Calculated properties

Within HSE06 + spin-orbit coupling, GeIn2S4 (C2/m, no. 12) is found to have an intrinsic conductivity normalised by the relaxation time τ at 600 K of 0.00016 ×10¹⁸ per Ω m s and an intrinsic conductivity normalised by the relaxation time τ at 900 K of 0.012 ×10¹⁸ per Ω m s.